Calculated properties

We ran r2SCAN ΔSCF on r2SCAN+rVV10 geometries on an N atom (in C8H25HfN4; bonded to 2 C and Hf; one of 3 alike) of reacted Hf(NMe2)4 (turned into C8H25HfN4 (with H from the slab, on O)) on β-Si3N4(0001) with 6.0 OH and 6.0 NH per nm² (coverage 0.67 per nm²) (remark: its lab check passed, but had no case like this; the surface is metastable, as it has a lower form; other products may be lower) and found that its N 1s core-electron binding energy (CEBE) from the adsorbate-free substrate's vacuum level on a scale anchored to one measured line is 402.85 eV, its N 1s relative binding energy (substrate line set to zero) is 0.03 eV, its initial-state contribution to the N 1s core-level shift relative to the substrate peak is -0.32 eV and its N 1s XPS shift due to final-state effects, measured from the substrate's own peak is 0.35 eV. When an N atom (in C2H8N, which has no bond to the surface; bonded to 2 H and 2 C; donating 2 H bonds to O) of reacted HNMe2 (turned into C2H8N (with H from the slab, with no bond to the surface)) on amorphous SiO2 with 4.1 OH groups/nm² (coverage = 0.69/nm2) is calculated with HSE06 ΔSCF on r2SCAN+rVV10 geometries (remark: its lab check passed, but had no case like this; one small patch, and a learned potential made the glass; the surface is metastable, as it has a lower form; other products may be lower), the N 1s core-electron binding energy (CEBE) from the adsorbate-free substrate's vacuum level on a scale anchored to one measured line is 407.00 eV. We ran r2SCAN ΔSCF on r2SCAN+rVV10 geometries on an N atom (bonded to 2 C and Si) of intact adsorbed SiH(NMe2)3 on bare α-Al2O3(0001) (coverage 0.73 per nm²) (remark: its lab check passed, but had no case like this) and found that its N 1s core-electron binding energy (CEBE) from the adsorbate-free substrate's vacuum level on a scale anchored to one measured line is 404.80 eV. We ran r2SCAN ΔSCF on r2SCAN+rVV10 geometries on a surface N atom (bonded to 2 H and N; accepting 2 H bonds from N; 1.1 Å above the adsorbate-free surface's top heavy atom) beside reacted XeF2 (split into Xe (with no bond to the surface), F (with no bond to the surface) and F (on Al)) on NH2-terminated AlN(0001) with NH3 replacing NH2 on one in four of the top Al atoms (coverage = 1.00/nm2) (remark: its lab check passed, but had no case like this; the slab has an unscreened polarization field; the slab's own field lowers the top's lines by roughly 0.55 eV against the substrate's; other products may be lower) and found that its N 1s core-electron binding energy (CEBE) from the adsorbate-free substrate's vacuum level on a scale anchored to one measured line is 403.52 eV, its N 1s relative binding energy (substrate line set to zero) is 2.82 eV and its initial-state contribution to the N 1s core-level shift relative to the substrate peak is 1.43 eV. When an N atom (bonded to 2 C and Ta, and to Ru of the surface; one of 3 alike) of intact adsorbed Ta(NMe2)5 on bare (0001)-oriented ruthenium surface (coverage = 0.99/nm2) is calculated with PBEsol ΔSCF on r2SCAN+rVV10 geometries (remark: its lab check passed, but had no case like this; at best metastable, as a reacted form is lower), the N 1s BE (vs. EF, one-point calibration to experiment) is 398.53 eV.